Calculations on F replacing C ($\mathrm{F_{C}}$) in 3C-SiC [F-43m] (relaxed off-site F configuration, +1 charge state) with r2SCAN + T-matrix (remark: not checked against measurements; the defect's scattering is probably a little low; a weak resonance can come from the cell's size; its structure depends on the supercell's size) yield a ν$_{res}$ for phonon scattering of 5.3 THz.